Simulation summary

Task: estimate the transition-state theory with Eckart tunneling on PBE0-D3(BJ)//ωB97X-D3(BJ) result for the exchange reaction SiH(CH3)3(g) + SiH2Cl2(g) → SiHCl(CH3)2(g) + SiH2ClCH3(g) (remark: not checked against measurements).
Answer: log10 of the rate constant in cm³ molecule⁻¹ s⁻¹ (100 °C, high-pressure limit) -45.2, log10 of the rate constant in cm³ molecule⁻¹ s⁻¹ (200 °C, high-pressure limit) -38.8, log10 of the rate constant in cm³ molecule⁻¹ s⁻¹ (300 °C, high-pressure limit) -34.7 and log10 of the rate constant in cm³ molecule⁻¹ s⁻¹ (400 °C, high-pressure limit) -31.7

Task: estimate the a collision-limit estimate on ωB97M(2)//PBE0-D3(BJ) result for the gas-phase reaction GeCl3(OSiH3) → GeCl3 + OSiH3 (remark: not checked against measurements).
Answer: log10 of an upper bound on the high-pressure rate constant in s⁻¹ (200 °C) -29.5, log10 of an upper bound on the high-pressure rate constant in s⁻¹ (300 °C) -21.1 and log10 of an upper bound on the high-pressure rate constant in s⁻¹ (400 °C) -15.2

Q: What does HSE06 ΔSCF on r²SCAN geometries give for an In atom (neighbours O at 2.06, 2.10, 2.18, 2.50 and 2.52 Å; H at 1.79 Å; nearest metal Zn at 3.16 Å; 1.79 Å from the defect) at interstitial H (charge -1; as H on metal; nearest metals In at 1.8 Å, In at 1.9 Å, Zn at 2.6 Å, Ga at 2.8 Å and In at 3.4 Å) in amorphous InGaZnO4 with a low mass density of 5.24 g cm⁻³ (remark: not checked against measurements; a learned potential made the glass; usually not the lowest form at this charge; includes a lasting rearrangement of the glass; without the cell's charged background, about 0.2 eV higher per unit of positive charge)?
A: The core-level In 3d binding-energy shift (relative to its element's mean in the defect-free film) is 0.08 eV.

Task: estimate the ωB97M-V/SMD//B3LYP-D4 result for the aqueous oxidation of the Ge-Ge bond of Ge(GeH3)3-GeH3 (a cluster model of germanium) by peracetic acid (3 further explicit waters, etchant at 1 mol/L, one-step oxidation) (remark: this method missed its lab check; the change with temperature is unreliable; B3LYP-D4 and ωB97M-V disagree, so the saddle may be misplaced; probably too high, as this functional overestimates saddles with a long O-O bond; ωB97M-V's barriers for Ge and SiGe are far above those from measured etch rates).
Answer: Gibbs energy barrier at 80 °C (largest rise from the reactants or any minimum reached first) 159.3 kJ/mol and log10 of the Eyring rate per bond in s⁻¹ (80 °C, 1 mol/L of etchant) -10.7

Task: estimate the r²SCAN+rVV10//rev-vdW-DF2 result for cleavage of hydrogen from surface-bound AlHI, with AlI and H both staying adsorbed, on Al3Ta(110) terminated by aluminum (remark: the same calculation in rev-vdW-DF2 missed its lab check; the top lies below the separated reactants or products).
Answer: activation barrier from the adsorbed reactant 0.52 eV

Q: What does PBEsol ΔSCF on r²SCAN+rVV10 geometries give for a Si atom (in SiH; bonded to H, and to 3 Ru of the surface) of reacted SiH2 (split into SiH (on Ru) and H (on Ru)) on clean Ru(0001) surface (coverage 0.99 per nm²) (remark: not checked against measurements; other products may be lower)?
A: The core-level Si 2p3/2 binding-energy shift (relative to Si bonded to 2 H in gaseous SiH2, after adding the adsorbate-free surface's work function) is -4.29 eV.

Q: What does ωB97X-D3(BJ) give for gaseous Te(NH2)2 (name: diamidotellurium)?
A: The zero-point energy is 1.419 eV, the lowest harmonic wavenumber is 216 cm-1 and the highest harmonic wavenumber is 3679 cm-1.

Q: What does scalar-relativistic r²SCAN give for an isolated pair of neutral Cl and As atoms (lowest electronic state found, spin-unrestricted)?
A: The expectation value of S² (1.1 Å apart) is 2.01, the expectation value of S² (1.2 Å apart) is 2.01, the expectation value of S² (1.3 Å apart) is 2.01, the expectation value of S² (1.4 Å apart) is 2.01, the expectation value of S² (1.5 Å apart) is 2.01 and the expectation value of S² (1.6 Å apart) is 2.01.

Task: estimate the r²SCAN+rVV10//PBE0-D3(BJ) result for the gas-phase reaction Al(CH3)2Cp → AlCp + C2H6 (remark: not checked against measurements).
Answer: reaction enthalpy at 298 K 67.6 kJ/mol

Task: estimate the DFT-PBEsol result for Cu substituting for Si at the Σ13 (510)[001] symmetric tilt grain boundary in diamond-cubic Si (charge 0, one solute atom per 1.51 nm²) (remark: not checked against measurements).
Answer: segregation energy from a substitutional site in bulk Si (negative if bound) (most stable site) -0.76 eV

Task: estimate the DD-PBE0 result for F_O in amorphous In-Ga-Zn-O (In:Ga:Zn = 10:1:1) (at an O site originally bonded to Ga at 1.83 Å, Zn at 1.94 Å, In at 2.13 Å, Fermi level at the conduction band minimum, against ½F2 and ½O2) (remark: a learned potential made the glass; not checked against measurements; one site in one model; may include the glass's own relaxation).
Answer: formation energy (charge +1) -1.45 eV

Q: What does DFT-r2SCAN give for a Ga atom (bonded to 5 O; 3.91 Å from the defect) at an O vacancy holding one H (charge +1; as H on metal; the missing O was bonded to 2 In and 1 Zn; nearest metals In at 1.8 Å, Zn at 1.9 Å, In at 2.1 Å, In at 3.3 Å and Zn at 3.4 Å) in amorphous indium gallium zinc oxide with an atomic ratio of In:Ga:Zn = 3:1:1 (remark: such values missed their lab check; a learned potential made the glass; includes a lasting rearrangement of the glass)?
A: The quadrupole coupling C_Q of ⁷¹Ga is 17.9 MHz and the field-gradient asymmetry η is 0.59.